DFT results

trigonal Hf2Zr2NbVN6 (No. 156), 1/1 superlattice by PET-OMat-S (machine-learned potential) (remark: not the ground state) => bulk modulus B0 244 GPa
NaAgCl2 (Pmmm), 3 + 3 superlattice by DFT (PBEsol) => bulk modulus B0 37 GPa